Computed values

Cl diffusion along the coincidence interface of Cu(111) with bcc Ta(110), heterointerface cell of 14:10 surface cells at 10.2°, Ta lattice strained to fit by 3.1% and -2.7%
functional: DFT (r2SCAN)
remark: this method missed its lab check; an idealized interface
excess energy of Cl on a substitutional site over the most favorable Cl configuration there: 0.39 eV
energy of the Cl_Cu–v_Cu pair above the most favourable Cl configuration there: 0.00 eV
relative energy of the Cl interstitial or interstitialcy, referenced to the most stable Cl state there: 0.69 eV